{"formula": "Ge₂SiN₄", "sg": "P2₁/m", "xc": "PBE", "a-axis length [Å]": 7.969, "cell length b [Å]": 3.057, "cell length c [Å]": 7.999, "mass per unit volume [g/cm³]": 4.493, "mean nearest-neighbor separation [Å]": 1.795, "conventional unit cell angle β [°]": 119.5}
{"formula": "Cu₃Au₅", "sg": "I4/mmm", "case": "-2.4% uniaxial strain along [110]", "xc": "PBEsol", "remark": "doubtful", "a-axis length [Å]": 5.569}
{"formula": "ZrTiSn2S8", "case": "sheet", "xc": "PBEsol", "a-axis length [Å]": 6.193, "cell length b [Å]": 7.231, "mean nearest-neighbor separation [Å]": 2.463, "separation of the outermost nuclei along the surface normal [Å]": 2.936}
{"formula": "CdMnTe2", "sg": "P-3m1", "xc": "LDA", "a-axis length [Å]": 4.067, "cell length c [Å]": 6.685, "mass per unit volume [g/cm³]": 7.326, "mean nearest-neighbor separation [Å]": 2.834, "minimum first-shell distance around Te [Å]": 2.783, "distance from Te to its farthest first-shell neighbor [Å]": 2.989}